Calculated properties

formula  symmetry  system  method  remark  χ (semilocal DFT) [eV]  E$_{vac}$ − E$_{VBM}$ (semilocal DFT) [eV]
(1 1 0)-oriented Cu$_2$InAlTe$_4$ surface  I$\bar{4}$  -  r²SCAN+rVV10  -  3.75  4.91
(1 0 1)-oriented SmGaTe$_2$ surface  P2$_1$/m  -  r²SCAN+rVV10  about 0.4 eV less on a face of like energy; 4f levels left out  3.84  4.75
KDyO2  R-3m  (10-14) surface  r²SCAN+rVV10  4f levels left out  0.00  4.43
BaTeO3  P21/m  (001) surface  r2SCAN  -  2.14  5.31
(1 0 0)-oriented Mg$_3$TiO$_2$(BO$_3$)$_2$ surface  Pmc2$_1$  -  r²SCAN+rVV10  a learned potential puts a cut that couldn't be used 0.20 J/m² lower  3.04  5.84
Rb2PbO3  Cmc21  (110) surface  r²SCAN+rVV10  -  1.55  3.46
NdTa2O6F  Imma  (110) surface  r²SCAN+rVV10  about 0.5 eV more on a face of like energy; 4f levels left out  3.91  7.61
(3 1 $\bar{2}$)-oriented BaSr$_4$O$_5$ surface  C2/m  -  r²SCAN+rVV10  -  0.53  3.88
2H-CuAlO2  P63/mmc  (10-10) surface  r²SCAN+rVV10  -  3.02  5.30
(0 1 0)-oriented weberite-type Na$_2$Te$_2$O$_7$ surface  -  -  r²SCAN+rVV10  about 1.0 eV more on a face of like energy  5.37  7.01
(1 1 0)-oriented BeGeAs$_2$ surface  I$\bar{4}$2d  -  r²SCAN+rVV10  -  4.34  5.15
(0 0 1)-oriented KMgSb surface  P4/nmm  -  r²SCAN+rVV10  -  0.67  2.40
KLaTiO4  P4/nmm  (001) surface  r²SCAN+rVV10  -  1.15  4.07
CaSc2O4  Pnma  (001) surface  r²SCAN+rVV10  -  2.15  6.16
(1 1 0)-oriented ZnGa$_2$SiAs$_4$ surface  I$\bar{4}$2m  -  r²SCAN+rVV10  -  3.92  5.22
(01$\bar{1}$2)-oriented GdBN$_2$ surface  R$\bar{3}$c  -  r²SCAN+rVV10  about 1.5 eV more on a face of like energy  1.01  3.59